{"formula": "2×1-reconstructed (100) face of silicon with one hydrogen atom chemisorbed on every dimer atom", "case": "band of the scissor of CH2 bonded to C and N (mixed with the antisymmetric deformation of CH3 bonded to C; antisymmetric deformation of CH3 bonded to N; 2 modes per cell) at the reacting site after the step Si-H* + Hf(NEtMe)4 → Si-Hf(NEtMe)3* + HNEtMe, supercell cross-section 1.2 nm²", "xc": "rev-vdW-DF2", "remark": "not checked against measurements; the product may have lower forms", "infrared intensity I⊥ (per cell, field perpendicular to the surface plane) [km/mol]": 1.7}
{"formula": "α-cristobalite SiO₂(101) surface with 4.9 single silanol groups per nm²", "case": "band of the Hf-N stretch of N bonded to two C and Hf (mixed with the rock of CH3 bonded to C; skeletal bend at N bonded to two C and Hf; the highest in wavenumber of 3 such; one mode per cell) at the reacting site after the step O-H* + Hf(NEtMe)4 → O-Hf(NEtMe)3* + HNEtMe, supercell cross-section 1.6 nm²", "xc": "r²SCAN+rVV10", "remark": "not checked against measurements; the product may have lower forms", "infrared intensity I⊥ (per cell, field perpendicular to the surface plane) [km/mol]": 2.2}
{"formula": "β-Si3N4(0001) with 6.0 NH2 and 6.0 NH per nm²", "case": "band of the antisymmetric Si-N stretch of N bonded to Hf and two Si (one mode per cell) at the reacting site before the step N-HfCl3* + NH3 → N-HfCl2(NH2)* + HCl (earlier: HfCl4 binds at N-H and loses Cl as HCl), 1.5 nm² cell", "xc": "rev-vdW-DF2", "remark": "not checked against measurements", "infrared intensity I⊥ (per cell, field perpendicular to the surface plane) [km/mol]": 56}